Computed values

r2SCAN ΔSCF on r2SCAN+rVV10 geometries gives an N atom (in C8H24N4Ta; bonded to 2 C and Ta; N-C 1.46 Å, N-Ta 1.99 Å) of the adsorbed product of the step Ta(NMe2)5 → Ta(NMe2)4* + NMe2* on clean m-HfO2(-111) (adsorbed at an areal density of 0.76/nm²) (remark: its lab check passed, but had no case like this; the product may have lower forms) a core-level N 1s binding energy (from the vacuum level of the adsorbate-free surface, calibrated to one measured line) of 403.80 eV.
DFT (PBEsol) gives the band of the umbrella of CH3 bonded to O (2 modes per cell) at the reacting site after the step O-Hf(OMe)3* → O-HfH(OMe)2* + H2C=O (earlier: Hf(OMe)4 monomer binds at O-H and loses OMe as MeOH) on hydroxylated (101) face of α-cristobalite SiO2 with 4.9 OH nm⁻² present as single silanols (1.6 nm² supercell) (remark: not checked against measurements; another conformer than in r2SCAN+rVV10; the product may have lower forms; rough, from few k-points) an infrared intensity (per cell, summed over both in-plane directions) of 3.1 km/mol.